| crystal | symmetry | functional | result |
|---|---|---|---|
| K2BaNb2O7 | I4/mmm | DFT (r2SCAN) | stiffness coefficient c11 268 GPa; stiffness coefficient c12 68.6 GPa; stiffness coefficient c13 48.9 GPa; stiffness coefficient c33 137 GPa; stiffness coefficient c44 27.7 GPa; stiffness coefficient c66 82.0 GPa |
| MnPS3 | C2/m | r2SCAN+rVV10 | stiffness coefficient c46 -1.4 GPa |
| V2Sn | I4/mmm | DFT (r2SCAN) | stiffness coefficient c11 200 GPa; stiffness coefficient c12 60.3 GPa; stiffness coefficient c13 71.9 GPa; stiffness coefficient c33 231 GPa; stiffness coefficient c44 102 GPa; stiffness coefficient c66 92.3 GPa |
| Ni2V4O9 | Cc | r2SCAN+U | stiffness coefficient c46 3.1 GPa |
| Ni4Pt5Zn | P4/mmm | DFT (r2SCAN) | stiffness coefficient c11 366 GPa; stiffness coefficient c12 127 GPa; stiffness coefficient c13 183 GPa; stiffness coefficient c33 280 GPa; stiffness coefficient c44 116 GPa; stiffness coefficient c66 75.5 GPa |
| CaGeF | R-3m | DFT (r2SCAN) | stiffness coefficient c11 131 GPa; stiffness coefficient c12 42.7 GPa; stiffness coefficient c13 37.1 GPa; stiffness coefficient c33 110 GPa; stiffness coefficient c44 46.0 GPa; stiffness coefficient c14 6.0 GPa |
| Mg2ZrSn | P4/mmm | DFT (r2SCAN) | stiffness coefficient c11 136 GPa; stiffness coefficient c12 59.8 GPa; stiffness coefficient c13 35.0 GPa; stiffness coefficient c33 132 GPa; stiffness coefficient c44 56.8 GPa; stiffness coefficient c66 63.7 GPa |
| C6H10CuN8O6 | P-1 | r2SCAN+rVV10 | stiffness coefficient c11 39.9 GPa; stiffness coefficient c12 22.3 GPa; stiffness coefficient c13 32.4 GPa; stiffness coefficient c22 26.9 GPa; stiffness coefficient c23 33.2 GPa; stiffness coefficient c33 108 GPa |
| BaCa3Pd | Pm-3m | DFT (r2SCAN) | stiffness coefficient c11 38.9 GPa; stiffness coefficient c12 16.7 GPa; stiffness coefficient c44 12.0 GPa |
| Gd2Te4O11 | C2/c | DFT (r2SCAN) | stiffness coefficient c46 -12.1 GPa |
| BaY5Bi6 | C2/m | r2SCAN+rVV10 | stiffness coefficient c11 87.6 GPa; stiffness coefficient c12 28.9 GPa; stiffness coefficient c13 42.0 GPa; stiffness coefficient c22 89.9 GPa; stiffness coefficient c23 42.5 GPa; stiffness coefficient c33 75.1 GPa |
| Mn3Pd12In | P4/mmm | DFT (r2SCAN) | stiffness coefficient c11 198 GPa; stiffness coefficient c12 146 GPa; stiffness coefficient c13 142 GPa; stiffness coefficient c33 196 GPa; stiffness coefficient c44 76.8 GPa; stiffness coefficient c66 78.9 GPa |
| C4H7ON | P-1 | r2SCAN+rVV10 | stiffness coefficient c11 26.7 GPa; stiffness coefficient c12 7.8 GPa; stiffness coefficient c13 14.4 GPa; stiffness coefficient c22 26.4 GPa; stiffness coefficient c23 6.8 GPa; stiffness coefficient c33 21.9 GPa |
| AgScGeS3 | Cmcm | DFT (r2SCAN) | stiffness coefficient c44 11.6 GPa; stiffness coefficient c55 26.4 GPa; stiffness coefficient c66 23.7 GPa |
| NbWMn4 | P-3m1 | DFT (r2SCAN) | stiffness coefficient c11 262 GPa; stiffness coefficient c12 25.4 GPa; stiffness coefficient c13 58.3 GPa; stiffness coefficient c33 294 GPa; stiffness coefficient c44 98.4 GPa; stiffness coefficient c14 2.1 GPa |
| LaPdAu11 | C2/m | DFT (r2SCAN) | stiffness coefficient c11 152 GPa; stiffness coefficient c12 110 GPa; stiffness coefficient c13 111 GPa; stiffness coefficient c22 152 GPa; stiffness coefficient c23 134 GPa; stiffness coefficient c33 169 GPa |
| Lu2Ir2O7 | Fd-3m | DFT (r2SCAN) | stiffness coefficient c11 362 GPa; stiffness coefficient c12 157 GPa; stiffness coefficient c44 93.7 GPa |
| BaF | R-3m | DFT (r2SCAN) | stiffness coefficient c11 47.6 GPa; stiffness coefficient c12 24.6 GPa; stiffness coefficient c13 20.8 GPa; stiffness coefficient c33 56.1 GPa; stiffness coefficient c44 12.6 GPa; stiffness coefficient c14 -5.4 GPa |
| Ca3Si4 | Immm | DFT (r2SCAN) | stiffness coefficient c44 34.2 GPa; stiffness coefficient c55 36.6 GPa; stiffness coefficient c66 50.0 GPa |
| ReO2F3 | P2_1/c | r2SCAN+rVV10 | stiffness coefficient c44 22.6 GPa; stiffness coefficient c55 18.5 GPa; stiffness coefficient c66 14.9 GPa; stiffness coefficient c15 2.6 GPa; stiffness coefficient c25 -2.0 GPa; stiffness coefficient c35 3.2 GPa |
| RhPtAuIn | Pmmm | DFT (r2SCAN) | stiffness coefficient c44 60.0 GPa; stiffness coefficient c55 76.3 GPa; stiffness coefficient c66 81.5 GPa |
| BiAsTeSe2 | R3m | r2SCAN+rVV10 | stiffness coefficient c11 94.4 GPa; stiffness coefficient c12 23.5 GPa; stiffness coefficient c13 19.9 GPa; stiffness coefficient c33 35.6 GPa; stiffness coefficient c44 18.9 GPa; stiffness coefficient c14 -10.0 GPa |
| MnCu4In | F-43m | DFT (r2SCAN) | stiffness coefficient c11 180 GPa; stiffness coefficient c12 98.6 GPa; stiffness coefficient c44 58.4 GPa |
| Sc2Hf3Fe2 | C2/m | DFT (r2SCAN) | stiffness coefficient c44 50.3 GPa; stiffness coefficient c55 42.6 GPa; stiffness coefficient c66 51.4 GPa; stiffness coefficient c15 -9.3 GPa; stiffness coefficient c25 3.6 GPa; stiffness coefficient c35 1.6 GPa |
| Bi6ScNb3O18 | P1 | DFT (r2SCAN) | stiffness coefficient c11 164 GPa; stiffness coefficient c12 19.8 GPa; stiffness coefficient c13 52.9 GPa; stiffness coefficient c22 139 GPa; stiffness coefficient c23 35.9 GPa; stiffness coefficient c33 105 GPa |
| Mg5ZrAg4 | P4/mmm | DFT (r2SCAN) | stiffness coefficient c11 104 GPa; stiffness coefficient c12 48.5 GPa; stiffness coefficient c13 59.7 GPa; stiffness coefficient c33 88.7 GPa; stiffness coefficient c44 59.1 GPa; stiffness coefficient c66 40.8 GPa |
| C13H15AlN2 | P-1 | r2SCAN+rVV10 | stiffness coefficient c45 2.7 GPa; stiffness coefficient c46 -0.5 GPa; stiffness coefficient c56 1.9 GPa |
| Ti4GaC2Bi | P-6m2 | DFT (r2SCAN) | stiffness coefficient c11 273 GPa; stiffness coefficient c12 97.2 GPa; stiffness coefficient c13 62.4 GPa; stiffness coefficient c33 237 GPa; stiffness coefficient c44 81.5 GPa |
| AgMnIn2Te4 | Fmm2 | r2SCAN+rVV10 | stiffness coefficient c44 17.7 GPa; stiffness coefficient c55 14.0 GPa; stiffness coefficient c66 9.6 GPa |
| La2Mg16Ag | R3m | DFT (r2SCAN) | stiffness coefficient c11 79.3 GPa; stiffness coefficient c12 25.8 GPa; stiffness coefficient c13 17.9 GPa; stiffness coefficient c33 89.0 GPa; stiffness coefficient c44 25.1 GPa; stiffness coefficient c14 -2.3 GPa |
| CaBi6O4(PO4)4 | P-1 | DFT (r2SCAN) | stiffness coefficient c24 0.2 GPa; stiffness coefficient c25 4.9 GPa; stiffness coefficient c26 -3.6 GPa; stiffness coefficient c34 2.9 GPa; stiffness coefficient c35 -2.1 GPa; stiffness coefficient c36 8.6 GPa |
| Gd3RuO7 | Cmcm | DFT (r2SCAN) | stiffness coefficient c44 68.7 GPa; stiffness coefficient c55 101 GPa; stiffness coefficient c66 84.1 GPa |